Calculated properties

When η-manganese(II) nitride (partner: GaN(10-10)) is calculated with r2SCAN+rVV10 with HSE06's edges, the Schottky barrier for electrons against GaN(10−10) by r2SCAN+rVV10 with HSE06's edges is 1.42 eV and the Schottky barrier for holes against GaN(10−10) by r2SCAN+rVV10 with HSE06's edges is 1.82 eV.

When Ni3InSn [#166] (partner: GaN(10-10)) is calculated with r2SCAN+rVV10 with HSE06's edges, the Schottky barrier for electrons against GaN(10−10) by r2SCAN+rVV10 with HSE06's edges is 1.58 eV and the Schottky barrier for holes against GaN(10−10) by r2SCAN+rVV10 with HSE06's edges is 1.66 eV.